Computed values

At the r2SCAN with semicore states level, an O atom (bonded to 4 In at 2.07 to 2.29 Å) in a-InGaZnO (In:Ga:Zn = 2:1:1) (defect-free, quenched sample 5) (remark: such values missed their lab check; a learned potential made the glass; the sign means little, as η is near 1) shows a quadrupole coupling C_Q of ¹⁷O of -1.64 MHz. According to LDA on r2SCAN+rVV10 geometries, an m-Hf0.5Zr0.5O2 (-111) slab in vacuum (P21/c, 5 cation layers) (Hf and Zr in alternate planes, at -1.5% biaxial strain, bare) (remark: not checked against measurements) has a surface energy (mean of both faces, relative to the equally strained crystal) of 1.29 J/m2, an energy relative to the bulk monoclinic (P21/c) phase without strain of 341.3 meV per cation, an energy of the equally strained crystal that it was cut from relative to the bulk monoclinic (P21/c) phase without strain of -3.0 meV per cation and a magnitude of the difference between its faces' vacuum levels of 0.03 eV. At the r2SCAN + T-matrix and Boltzmann transport level, substitutional aluminum in cubic diamond (carbon) (charge -1, no free-carrier scattering) (remark: this method missed its lab check on dopants that give free carriers) shows a threshold defect concentration (lowering the lattice thermal conductivity at 300 K by 10%) of 1.8e+18 cm⁻³ and a threshold defect concentration (lowering the lattice thermal conductivity at 300 K by 50%) of 3.1e+19 cm⁻³. According to ωB97M-V//r2SCAN+rVV10, MoO2Cl2 adsorbed on a full inhibitor layer of butylphosphonic acid (bound by BuPO3H2 + OH* → PC4H10O3* + H2O; 3.4 per nm²) on amorphous MoO3 with 4.1 × 10¹⁴ OH/cm² (model of Mo native oxide) (1.46 nm² cell) (remark: not checked against measurements; one patch of a glass that a learned potential made) has a molecular adsorption energy (negative if bound) of -0.73 eV. At the HSE06 on r2SCAN+rVV10 geometries level, monoclinic (P21/c) HfO2 with Al on 6.25% of the cation sites and compensating vacancies on 1.56% of the O sites (stress-free, one quasi-random Hf30Al2O63 cell) (remark: not checked against measurements) shows an energy relative to the polar Pca21 phase of -68.0 meV per formula unit. According to r2SCAN+rVV10, the reaction ethanedithiol → C2H5S2* + H* (by S-H scission, opening one of the surface's Si-O bonds; ethanedithiol = 1,2-ethanedithiol) on model SiOCH: methylated a-SiO2, 2.8 Si-CH3 nm⁻², 1.4 OH nm⁻² (1.45 nm² cell) (remark: this method missed its lab check on barriers; one patch of a glass that a learned potential made; the slab may have a lower form) has an activation barrier (from the adsorbed state) of 1.45 eV and a transition-state energy (relative to the separated reactants) of 0.65 eV. At the ωB97M-V/SMD//B3LYP-D4 level, the second intermediate in the aqueous cleavage of the Si-O bond of Si-OH at a corner of the cage Si4O6, whose other corners bear H (a cluster model of SiO2) by H3PO4 (3 further explicit waters, etchant at 1 mol/L, associative path; at this point: adduct) shows a Si-O Wiberg bond order (bond to the leaving group) of 0.42, an intrinsic atomic orbital charge on the central Si of 1.88 e and an intrinsic atomic orbital charge on the leaving O of -0.69 e. At the r2SCAN+rVV10//rev-vdW-DF2 level, the reaction Al(acac)(CH3)2* → Al(acac)(CH3)* + CH3* on Rh(111) (acac: acetylacetonate) (remark: this method puts whole depositions too far uphill; a bond is so stretched that an adsorbate may be little more than its pieces; the slab's lower magnetic state isn't used) shows a reaction energy (each species adsorbed separately) of -0.44 eV. At the PW6B95-D3(BJ)//ωB97X-D3(BJ) level, the product complex of the gas-phase silylation Ir(EtCp)(cod) + SiH4 → Ir(SiH3)(cod) + EtCpH (singlet; EtCpH: 1-ethylcyclopentadiene, cod: 1,5-cyclooctadiene) (remark: not checked against measurements) shows an enthalpy at 298 K relative to the separated reactants of -6.7 kJ/mol. At the r2SCAN+rVV10 level, an unsupported 8-cation-layer (011) slab cleaved from ferroelectric o-HfO2 (Pca21) (polar axis c, with 3 HF taken up on each face per 37 Å² cell) (remark: not checked against measurements; includes the effect of the field from its faces' net charge) shows an excess energy per surface area (mean of both faces, relative to the crystal and free HF at 0 K) of -0.651 J/m² and an energy relative to the bulk monoclinic (P21/c) phase and free HF at 0 K of -143.9 meV per cation. At the RPBE-D3//r2SCAN+rVV10 level, H2S adsorbed on Cl-terminated Ge(111), with one Cl on each top Ge atom (coverage 0.80 per nm², intact) (remark: not checked against measurements) shows an adsorption energy (negative if bound) of -0.16 eV. At the r2SCAN + harmonic transition-state theory level, missing O atom near the interface of amorphous Al2O3 with amorphous InGa3Zn2O8 (0.7 Å into the amorphous Al2O3 from interface 1, total charge 0, reaction: the O vacancy + H2 → 2 H on its cations) (remark: one path at one site in one model; only H's modes are counted; no tunnelling; not checked against measurements) shows a kinetic isotope effect on the reverse rate, hydrogen over deuterium (at 125 °C) of 1.6 and a kinetic isotope effect on the reverse rate, hydrogen over deuterium (at 400 °C) of 1.5. According to hybrid DFT (HSE06), Cr5B3 (space group #140) (r2SCAN structure) has a mean Fermi velocity of 4.07 ×10⁵ m/s. According to transition-state theory with Eckart tunneling on r2SCAN-D4//ωB97X-D3(BJ), the gas-phase reaction HN(CH3)2 + SiH(OSiH3)3 → H2 + Si(OSiH3)3(N(CH3)2) (second reactant: a molecular model of a hydride; surface modeled: silica) (remark: not checked against measurements) has a log10 of the rate constant in cm³ molecule⁻¹ s⁻¹ (100 °C, high-pressure limit) of -29.4, a log10 of the rate constant in cm³ molecule⁻¹ s⁻¹ (200 °C, high-pressure limit) of -26.5, a log10 of the rate constant in cm³ molecule⁻¹ s⁻¹ (300 °C, high-pressure limit) of -24.5 and a log10 of the rate constant in cm³ molecule⁻¹ s⁻¹ (400 °C, high-pressure limit) of -23.1. At the B3LYP-D4/C-PCM with no outer waters level, aqueous [VO2(C2H4NO2)(OH)]⁻ (distorted trigonal bipyramidal, singlet, ligand bound by 1 amine N and 1 carboxyl O; ligand, in any protonation state: glycinate) shows a bond length from V to the ligand's carboxyl O of 2.042 Å, a bond length from V to the ligand's amine N of 2.183 Å, a bond length from V to oxo of 1.630 Å and a bond length from V to hydroxide of 1.870 Å. According to hybrid DFT (HSE06), an O vacancy with 2 N in place of 2 O beside it near the interface of amorphous SiO2 on amorphous InGaZnO4 (model 2) (0.5 Å into the amorphous InGaZnO4 from interface 1) (remark: one site in one model) has a net spin moment (charge state +3) of 1 μB and a largest Hirshfeld spin of one atom, on N (charge state +3) of 0.80 μB.